Computed values

According to r2SCAN + spin-orbit coupling, C49 Si2Zr (at the r2SCAN equilibrium geometry, lattice constants ordered c < a < b) has a ballistic conductance per unit area across the (111) plane of 0.340 ×10¹⁵ S/m².
At the r2SCAN (VASP) level, cubic AuGaLi2 (F-43m, cubic) (remark: not checked against measurements) shows a ballistic conductance per unit area across the (001) plane of 0.845 ×10¹⁵ S/m², a ballistic conductance per unit area across the (110) plane of 0.825 ×10¹⁵ S/m², a ballistic conductance per unit area across the (111) plane of 0.839 ×10¹⁵ S/m² and an orientation-averaged ballistic conductance per unit area of 0.835 ×10¹⁵ S/m².
According to r2SCAN + spin-orbit coupling, Ca3Ga5 (Cmcm) (r2SCAN structure, axes a < b < c) has a ballistic conductance per unit area across the (111) plane of 0.308 ×10¹⁵ S/m².
According to LAK, La3Al11 (Immm) (r2SCAN structure, axes a < b < c) has a ballistic conductance per unit area across the (111) plane of 0.277 ×10¹⁵ S/m².
At the HSE06 hybrid DFT level, orthorhombic Pd4Sc5Si6 (Immm, orthorhombic) (structure optimized with r2SCAN, axes chosen so that c > b > a) shows a ballistic conductance per unit area across the (001) plane of 0.136 ×10¹⁵ S/m², a ballistic conductance per unit area across the (100) plane of 0.256 ×10¹⁵ S/m², a ballistic conductance per unit area across the (010) plane of 0.175 ×10¹⁵ S/m², a ballistic conductance per unit area across the (110) plane of 0.244 ×10¹⁵ S/m², a ballistic conductance per unit area across the (101) plane of 0.249 ×10¹⁵ S/m² and a ballistic conductance per unit area across the (011) plane of 0.166 ×10¹⁵ S/m².
According to HSE06 hybrid DFT, B2 LuZn (Pm-3m) (r2SCAN structure) has a ballistic conductance per unit area across the (001) plane of 0.621 ×10¹⁵ S/m², a ballistic conductance per unit area across the (110) plane of 0.700 ×10¹⁵ S/m² and a ballistic conductance per unit area across the (111) plane of 0.713 ×10¹⁵ S/m².
At the GGA-PBEsol level, hexagonal CuSiY (P6_3/mmc, hexagonal) (crystal structure from r2SCAN) shows a ballistic conductance per unit area across the (0001) plane of 0.288 ×10¹⁵ S/m², a ballistic conductance per unit area across the (10-10) plane of 0.364 ×10¹⁵ S/m², a ballistic conductance per unit area across the (11-20) plane of 0.370 ×10¹⁵ S/m² and a ballistic conductance per unit area across the (10-11) plane of 0.357 ×10¹⁵ S/m².
At the r2SCAN + spin-orbit coupling level, T2-B2Mo5Si (crystal structure from r2SCAN) shows a ballistic conductance per unit area across the (001) plane of 0.758 ×10¹⁵ S/m², a ballistic conductance per unit area across the (100) plane of 0.653 ×10¹⁵ S/m², a ballistic conductance per unit area across the (110) plane of 0.656 ×10¹⁵ S/m², a ballistic conductance per unit area across the (101) plane of 0.710 ×10¹⁵ S/m² and a ballistic conductance per unit area across the (111) plane of 0.693 ×10¹⁵ S/m².
At the LAK level, LuNiGa4 (Cmcm) (r2SCAN structure, axes a < c < b) shows a ballistic conductance per unit area across the (111) plane of 0.553 ×10¹⁵ S/m².
According to HSE06 hybrid DFT, orthorhombic ReSiTa (Ima2, orthorhombic) (at the r2SCAN equilibrium geometry, lattice constants ordered c < a < b) has a ballistic conductance per unit area across the (001) plane of 0.0921 ×10¹⁵ S/m², a ballistic conductance per unit area across the (100) plane of 0.129 ×10¹⁵ S/m², a ballistic conductance per unit area across the (010) plane of 0.147 ×10¹⁵ S/m², a ballistic conductance per unit area across the (110) plane of 0.132 ×10¹⁵ S/m², a ballistic conductance per unit area across the (101) plane of 0.131 ×10¹⁵ S/m² and a ballistic conductance per unit area across the (011) plane of 0.121 ×10¹⁵ S/m².
According to r2SCAN meta-GGA, hexagonal Cu4Ge2Hf3 (P-62m, hexagonal) (crystal structure from r2SCAN) has a ballistic conductance per unit area across the (0001) plane of 0.231 ×10¹⁵ S/m², a ballistic conductance per unit area across the (10-10) plane of 0.256 ×10¹⁵ S/m², a ballistic conductance per unit area across the (11-20) plane of 0.251 ×10¹⁵ S/m² and a ballistic conductance per unit area across the (10-11) plane of 0.262 ×10¹⁵ S/m².
At the HSE06 hybrid DFT level, cubic Ir2La (Fd-3m, cubic) (crystal structure from r2SCAN) shows a ballistic conductance per unit area across the (001) plane of 0.258 ×10¹⁵ S/m², a ballistic conductance per unit area across the (110) plane of 0.237 ×10¹⁵ S/m² and a ballistic conductance per unit area across the (111) plane of 0.236 ×10¹⁵ S/m².
According to HSE06 hybrid DFT, orthorhombic Al3Pt5 (Pbam, orthorhombic) (at the r2SCAN equilibrium geometry, lattice constants ordered c < a < b) has a ballistic conductance per unit area across the (001) plane of 0.333 ×10¹⁵ S/m², a ballistic conductance per unit area across the (100) plane of 0.327 ×10¹⁵ S/m², a ballistic conductance per unit area across the (010) plane of 0.450 ×10¹⁵ S/m², a ballistic conductance per unit area across the (110) plane of 0.365 ×10¹⁵ S/m², a ballistic conductance per unit area across the (101) plane of 0.332 ×10¹⁵ S/m² and a ballistic conductance per unit area across the (011) plane of 0.361 ×10¹⁵ S/m².
According to r2SCAN + spin-orbit coupling, cubic HgTl (Pm-3m, cubic) (crystal structure from r2SCAN) has a ballistic conductance per unit area across the (001) plane of 0.804 ×10¹⁵ S/m², a ballistic conductance per unit area across the (110) plane of 0.844 ×10¹⁵ S/m² and a ballistic conductance per unit area across the (111) plane of 0.846 ×10¹⁵ S/m².
At the LAK level, hexagonal RuSiZr (P-62m, hexagonal) (crystal structure from r2SCAN) shows a ballistic conductance per unit area across the (0001) plane of 0.824 ×10¹⁵ S/m², a ballistic conductance per unit area across the (10-10) plane of 0.219 ×10¹⁵ S/m², a ballistic conductance per unit area across the (11-20) plane of 0.217 ×10¹⁵ S/m² and a ballistic conductance per unit area across the (10-11) plane of 0.721 ×10¹⁵ S/m².
At the LAK level, hexagonal Au2Ga2In (P6_3/mmc, hexagonal) (remark: not checked against measurements) shows a ballistic conductance per unit area across the (0001) plane of 0.471 ×10¹⁵ S/m², a ballistic conductance per unit area across the (10-10) plane of 0.668 ×10¹⁵ S/m², a ballistic conductance per unit area across the (11-20) plane of 0.678 ×10¹⁵ S/m², a ballistic conductance per unit area across the (10-11) plane of 0.656 ×10¹⁵ S/m² and an orientation-averaged ballistic conductance per unit area of 0.599 ×10¹⁵ S/m².
At the HSE06 hybrid DFT level, tetragonal BTa2 (I4/mcm, tetragonal) (crystal structure from r2SCAN) (remark: the lattice has imaginary phonons at 295 K in one or more functionals) shows a ballistic conductance per unit area across the (001) plane of 0.823 ×10¹⁵ S/m², a ballistic conductance per unit area across the (100) plane of 0.445 ×10¹⁵ S/m², a ballistic conductance per unit area across the (110) plane of 0.425 ×10¹⁵ S/m², a ballistic conductance per unit area across the (101) plane of 0.727 ×10¹⁵ S/m² and a ballistic conductance per unit area across the (111) plane of 0.660 ×10¹⁵ S/m².
According to r2SCAN + spin-orbit coupling, LuZn3 (Pnma) (r2SCAN structure, axes b < a < c) has a ballistic conductance per unit area across the (001) plane of 0.321 ×10¹⁵ S/m², a ballistic conductance per unit area across the (100) plane of 0.448 ×10¹⁵ S/m², a ballistic conductance per unit area across the (010) plane of 0.527 ×10¹⁵ S/m², a ballistic conductance per unit area across the (110) plane of 0.515 ×10¹⁵ S/m², a ballistic conductance per unit area across the (101) plane of 0.448 ×10¹⁵ S/m² and a ballistic conductance per unit area across the (011) plane of 0.509 ×10¹⁵ S/m².
According to LAK, tetragonal Ni11Zr9 (I4/m, tetragonal) (crystal structure from r2SCAN) has a ballistic conductance per unit area across the (001) plane of 0.288 ×10¹⁵ S/m², a ballistic conductance per unit area across the (100) plane of 0.287 ×10¹⁵ S/m², a ballistic conductance per unit area across the (110) plane of 0.284 ×10¹⁵ S/m², a ballistic conductance per unit area across the (101) plane of 0.291 ×10¹⁵ S/m² and a ballistic conductance per unit area across the (111) plane of 0.289 ×10¹⁵ S/m².
According to LAK, hexagonal AsLa5Pb3 (P6_3/mcm, hexagonal) (crystal structure from r2SCAN) (remark: its Fermi surface is small, so slight doping could change this greatly) has a ballistic conductance per unit area across the (0001) plane of 0.0297 ×10¹⁵ S/m², a ballistic conductance per unit area across the (10-10) plane of 0.0244 ×10¹⁵ S/m², a ballistic conductance per unit area across the (11-20) plane of 0.0246 ×10¹⁵ S/m² and a ballistic conductance per unit area across the (10-11) plane of 0.0281 ×10¹⁵ S/m².
At the r2SCAN meta-GGA level, D022 Al3Ti (TiAl3 prototype, Pearson symbol tI8) (remark: not checked against measurements) shows a ballistic conductance per unit area across the (001) plane of 0.498 ×10¹⁵ S/m², a ballistic conductance per unit area across the (100) plane of 0.551 ×10¹⁵ S/m², a ballistic conductance per unit area across the (110) plane of 0.494 ×10¹⁵ S/m², a ballistic conductance per unit area across the (101) plane of 0.546 ×10¹⁵ S/m², a ballistic conductance per unit area across the (111) plane of 0.505 ×10¹⁵ S/m² and an orientation-averaged ballistic conductance per unit area of 0.524 ×10¹⁵ S/m².
According to LAK, La4Pb3 (I-43d) (r2SCAN structure) (remark: its Fermi surface is small, so slight doping could change this greatly; it has a gap, or nearly one, in some functional, so may be no metal) has a ballistic conductance per unit area across the (001) plane of 0.0145 ×10¹⁵ S/m², a ballistic conductance per unit area across the (110) plane of 0.0132 ×10¹⁵ S/m² and a ballistic conductance per unit area across the (111) plane of 0.0135 ×10¹⁵ S/m².
According to r2SCAN meta-GGA, beta-HTa2 (structure optimized with r2SCAN, axes chosen so that c > b > a) has a ballistic conductance per unit area across the (001) plane of 0.752 ×10¹⁵ S/m², a ballistic conductance per unit area across the (100) plane of 0.923 ×10¹⁵ S/m², a ballistic conductance per unit area across the (010) plane of 0.771 ×10¹⁵ S/m², a ballistic conductance per unit area across the (110) plane of 0.852 ×10¹⁵ S/m², a ballistic conductance per unit area across the (101) plane of 0.861 ×10¹⁵ S/m² and a ballistic conductance per unit area across the (011) plane of 0.812 ×10¹⁵ S/m².
At the LAK level, cubic CuPt7 (Fm-3m, cubic) (remark: not checked against measurements) shows a ballistic conductance per unit area across the (001) plane of 1.47 ×10¹⁵ S/m², a ballistic conductance per unit area across the (110) plane of 1.46 ×10¹⁵ S/m², a ballistic conductance per unit area across the (111) plane of 1.38 ×10¹⁵ S/m² and an orientation-averaged ballistic conductance per unit area of 1.47 ×10¹⁵ S/m².